{"formula": "tetragonal MgLaCoAl2 intermetallic", "sg": "#123", "case": "neutral aluminum-on-lanthanum antisite, 30 atoms per supercell, pure elements as reference", "xc": "SOGGA", "defect formation energy [eV]": 2.6}
{"formula": "orthorhombic ordered Cs0.5Li0.5I", "sg": "#71", "case": "neutral cesium vacancy, 32 atoms per supercell, pure elements as reference", "xc": "PET-OMat-S (machine-learned potential)", "defect formation energy [eV]": 3.2}
{"formula": "orthorhombic cesium zinc sulfide Cs2Zn3S4", "sg": "#72", "case": "neutral cesium vacancy, 36 atoms per supercell, pure elements as reference", "xc": "HSE06", "remark": "doubtful: it includes the strain energy of another functional's geometry", "defect formation energy [eV]": 3.8}
{"formula": "SnSSe", "case": "neutral sulfur-on-selenium antisite in a sheet, 24 atoms per supercell, pure elements as reference", "xc": "MS0", "defect formation energy [eV]": -0.1}
{"formula": "monoclinic aluminum niobate", "sg": "#15", "case": "neutral niobium-on-aluminum antisite, 24 atoms per supercell, pure elements as reference", "xc": "HSE06", "remark": "doubtful: it includes the strain energy of another functional's geometry", "defect formation energy [eV]": 2.7}
{"formula": "HfZrNi4", "sg": "F-43m", "case": "neutral Hf-on-Zr antisite, 24-atom cell, from the pure elements", "xc": "HSE06", "remark": "doubtful: it includes the strain energy of another functional's geometry", "defect formation energy [eV]": -0.2}
{"formula": "tetragonal HfZrGe2As2", "sg": "#99", "case": "neutral arsenic vacancy (9-fold site), 24 atoms per supercell, pure elements as reference", "xc": "r2SCAN+rVV10", "defect formation energy [eV]": 2.5}
{"formula": "monoclinic Ba2P7Br", "sg": "#11", "case": "neutral phosphorus vacancy (site 5 of 5), 40 atoms per supercell, pure elements as reference", "xc": "HSE06", "remark": "doubtful: it includes the strain energy of another functional's geometry", "defect formation energy [eV]": 1.7}
{"formula": "Ca2MgZn3", "sg": "P63/mmc", "case": "neutral Ca vacancy, 36-atom cell, from the pure elements", "xc": "SOGGA11", "remark": "doubtful: it includes the strain energy of another functional's geometry", "defect formation energy [eV]": 0.5}
{"formula": "Cu8P", "sg": "I4/mmm", "case": "neutral Cu vacancy (next to 11 Cu and 1 P), 27-atom cell, P-rich", "xc": "HSE06", "remark": "doubtful: it includes the strain energy of another functional's geometry", "defect formation energy [eV]": 1.0}
{"formula": "Sn3GeSi2N8", "sg": "R3m", "case": "neutral N vacancy (next to 1 Ge), 28-atom cell, from the pure elements", "xc": "PBEsol+D3(BJ)", "remark": "doubtful: it includes the strain energy of another functional's geometry", "defect formation energy [eV]": 2.0}
{"formula": "Ca5TaN4F2", "sg": "Amm2", "case": "neutral N interstitial, 36-atom cell, from the pure elements", "xc": "PET-MAD-S 1.6 (machine-learned potential)", "defect formation energy [eV]": -2.6}
{"formula": "trigonal barium iridium palladium oxide BaIrPdO6", "sg": "#149", "case": "neutral barium self-interstitial, 27 atoms per supercell, pure elements as reference", "xc": "MACE-MPA-0 (machine-learned potential)", "defect formation energy [eV]": -3.3}
{"formula": "Sc2Rh4Pt2B", "sg": "I4/mmm", "case": "neutral Pt-on-Rh antisite, 36-atom cell, from the pure elements", "xc": "PBEsol", "defect formation energy [eV]": -0.4}
{"formula": "orthorhombic Mo3ReS6Se2", "sg": "#25", "case": "neutral sulfur vacancy (next to 2 Mo and 1 Re), 24 atoms per supercell, pure elements as reference", "xc": "r2SCAN+D3(BJ)", "defect formation energy [eV]": 2.2}
{"formula": "orthorhombic lithium magnesium iodide Li2MgI4", "sg": "#65", "case": "neutral iodine-on-magnesium antisite, 42 atoms per supercell, pure elements as reference", "xc": "PBEsol", "defect formation energy [eV]": 4.9}